Within r²SCAN, Sc₃Ni₂Zn₃ in Cmcm, no. 63 is found to have a formation enthalpy of -0.38 eV/atom. Within r²SCAN, Ag₂BeGeS₄ in I4̄, no. 82 is found to have a net magnetic moment μ of 0.00 Bohr magnetons per atom. The (001) surface of LiBeP in P4/nmm was studied in r²SCAN, where its VBM depth below vacuum equals 3.22 eV. Within rev-vdW-DF2, ScTe₅ in Cmcm, no. 63 is found to have a mean atomic volume of 33.1 Å3/atom. Within r²SCAN, the CaAlSiH(112̄0) surface in P3m1, no. 156 is found to have a surface energy per unit area of 1.01 J m-2. the Fe₃CoGa(101̄1) surface in R3̄m, no. 166 was studied in r²SCAN, where its surface energy per unit area equals 2.40 J m-2. The (100) surface of bayerite Al(OH)3 in P21/c was studied in r2SCAN+rVV10, where its surface energy per unit area equals 0.41 J m-2. The (0001) surface of Ti6O in P-31c was studied in r²SCAN, where its workfunction equals 4.29 eV. Mn₃FeAl₄ in I4/mmm, no. 139 was studied in r²SCAN, where its formation enthalpy equals -0.30 eV/atom. AlAsO₃ in R3̄, no. 148 was studied in diffusion Monte Carlo on cohesion (with LDA's fixed nodes, against r2SCAN), where its diffusion Monte Carlo correction to the cohesive energy equals 0.01 eV/atom. sulvanite-type Cu₃TaTe₄ was studied in r2SCAN+rVV10, where its mass density equals 7.12 g/cm^3, its decomposition energy (negative if stable) equals -70 meV/atom and its E_coh equals 4.14 eV/atom. FeOCl in Pmmn, no. 59 was studied in the RPA on the spins' coupling (on r2SCAN+U's orbitals), where its energy of antiparallel relative to parallel spins in the random phase approximation equals -108 meV per magnetic atom.